With PBEsol, we obtain for the (110) face of YScAuAg (space group P4mm) (4.9 Å thick) an E$_{surf}$ of 1.2 J/m2.
With PBEsol, we obtain for the (110) face of MnSn$_4$Te$_5$ (space group I4) (20.7 Å thick) (remark: not the ground state; doubtful: the gap is so narrow that the bands may be crossed or inverted) a computed band-gap energy of 0.1 eV.